Simulation summary

iridium monosilicide (Pnma, No. 62), Cr hopping between interstitial positions, b is the shortest and c the longest lattice vector by r2SCAN (remark: not checked against measurements) -> migration energy along [010] 1.61 eV, migration barrier within the (100) plane 1.67 eV, barrier to long-range 3D migration 2.00 eV, transition-state solution energy of Cr, highest saddle, vs. elemental bulk Cr 3.58 eV
β-gallium sesquioxide (C2/m, No. 12), Li_Ga-Sn_Ga pair, charge +1, spin 1, on the Ga site with 4 O at a mean 1.84 Å and the Ga site with 6 O at a mean 2.00 Å, about Cs symmetry, nucleus: Ga with 6 O at 1.93 to 2.07 Å, 2.01 Å from the atom with the most spin, mean of 2 alike by PBEsol on HSE06 geometries -> nuclear quadrupole coupling constant (NQCC) of gallium-69 10.9 MHz, Voronoi atomic spin population ρ -0.005 electrons